HSE06 run on As2Mg2Zn (P3m1, trigonal) finished: calculated energy band gap = 1.08 eV
r2SCAN run on Nb2Te (C2/m, monoclinic) finished: elastic shear modulus = 54 GPa, Young's modulus = 138 GPa
AMSET without the carriers' screening of phonons (r²SCAN's bands fitted to HSE06's, with spin-orbit coupling) run on B4WY (Pbam, orthorhombic) finished: relative contribution of polar optical phonons to hole scattering in the pure crystal at 900 K = 85 %, p-type power factor anisotropy at 900 K (AMSET, best-axis peak over worst-axis value at the same doping) = 22.5, maximum p-type power factor along the best axis at 900 K from AMSET = 175.2 μW/(cm K²), AMSET electrical conductivity at 900 K for a hole concentration of 10¹⁹ cm⁻³ = 377 S/cm, μp from AMSET at 900 K and 10¹⁹ holes/cm³ = 68 cm²/Vs
r2SCAN run on cubic Sn3Y(221) surface finished: workfunction = 3.85 eV
r²SCAN+rVV10, for one domain at 0 K run on AlGaO3 (Pna2_1, orthorhombic) finished: magnitude of the longitudinal piezoelectric coefficient d33 along c = 2.5 pC/N
PBEsol, with HSE06's band energies run on CuNa2P (Cmcm, orthorhombic) finished: share of electron resistivity from LA and TA phonon scattering (nearest 5%) = 5 %, electron momentum relaxation time = 27 fs, μn from full matrix elements, maximum over axes = 320 cm²/Vs, thermopower magnitude at an electron density of 10¹⁸ cm⁻³ from the same model = 360 uV/K, m*_DOS (electrons, HSE06 bands) = 0.43 mₑ, electron weighted mobility μw (mobility × DOS mass^(3/2)) = 44 cm²/Vs
r2SCAN run on Ge2O7SrZr (C2, monoclinic), temperature: 300 finished: lattice thermal conductivity along the c axis at room temperature (BTE, r2SCAN) = 2.80 W/m-K
r²SCAN+rVV10 run on InSe6Y3 (Cmc2_1, orthorhombic) finished: cell volume per atom = 26.6 Å³/atom
r2SCAN run on HgP2(0001) surface (P6_3/mmc, hexagonal) finished: surface energy σ = 0.09 J m⁻²
HSE06 run on Ca2Hf7O16 (R-3, rhombohedral) (remark: without LO-TO splitting) finished: maximum zone-center phonon frequency (no LO-TO splitting) = 805 1/cm
DD-r²SCANH with spin-orbit coupling run on La2MgO6Zr (P2_1/c, monoclinic) finished: bandgap difference (lowest direct − fundamental, DD-r2SCANH) = 0.00 eV
AMSET without the carriers' screening of phonons (r²SCAN's bands fitted to HSE06's, with spin-orbit coupling) run on rock-salt CdS (Fm-3m), temperature: 600, bands: hse06, carriers: holes, doping: 21 finished: p-type Seebeck coefficient S (AMSET, p = 10²¹ cm⁻³, T = 600 K) = 195 uV/K, p-type PF_max (AMSET, 600 K) = 67.5 μW/(cm K²), maximum p-type power factor along the best axis at 600 K from AMSET = 67.5 μW/(cm K²), p-type power factor anisotropy at 600 K (AMSET, best-axis peak over worst-axis value at the same doping) = 1.0, figure of merit zT at 600 K and optimal hole doping, using an assumed value of κl = 1.90
r²SCAN+U run on ErMnO3 (Pnma) (remark: 4f moments left out) finished: maximum magnetic moment on an individual atom = 3.34 μB, Js = 0.84 T, energetic preference for ferromagnetism over the lowest-lying alternative ordering = 4 meV per magnetic atom
r2SCAN run on Co3Ga2Mn3(100) surface (Pmmm, orthorhombic) finished: surface energy σ = 1.92 J m⁻²
HSE06, on the structure from r²SCAN, of the electrons alone, at long wavelengths run on As2O8SrTi (C2/m, monoclinic) finished: Δn (HSE06) = 0.068, n_HSE06 = 1.824
PBEsol, for one domain at 0 K run on CrO6Pb3 (Cmc2_1, orthorhombic) finished: magnitude of the longitudinal piezoelectric coefficient d33 along c = 2.8 pC/N
r²SCAN+rVV10 run on ZrMo2O8 (Pmn21) finished: magnetization M = 0.00 μB per atom
r2SCAN run on spinel Hf3N4(100) surface (remark: may be polar) finished: surface energy σ = 2.41 J m⁻²
r2SCAN run on HfN3Zr2 (P-3m1, trigonal) finished: heat of formation = -1.93 eV atom⁻¹
r2SCAN run on B2 NiSi (Pm-3m, cubic) finished: phonon-limited resistivity at room temperature along the most conductive direction (r2SCAN, with any spin-orbit correction) = 19.46 uOhm cm
HSEsol run on Ca5Te4S (I-4m2) finished: static relative permittivity = 8.2
r²SCAN+rVV10 run on TiW7 (R-3m), (10-10) surface finished: workfunction = 4.29 eV
r2SCAN run on BaBe13 (Fm-3c) finished: calculated energy band gap = 0.00 eV
Eliashberg theory (on r²SCAN's linear response, with PBEsol's spin-orbit correction) run on Sc3Sb2Se (Immm) finished: electronic heat capacity coefficient calculated with r2SCAN, after any correction for spin-orbit interaction = 6.28 mJ/(mol K²), Tc (anisotropic Eliashberg, r2SCAN, any SOC correction included) = 0.0 K, electron-phonon coupling strength from r²SCAN with any correction for spin-orbit interaction = 0.23, isotropic Eliashberg Tc (r2SCAN, SOC-corrected where applicable) = 0.0 K, electron–phonon coupling constant times mean square phonon energy = 98.6 meV², logarithmic average phonon frequency ω_log in r2SCAN, including any spin-orbit correction = 18.2 meV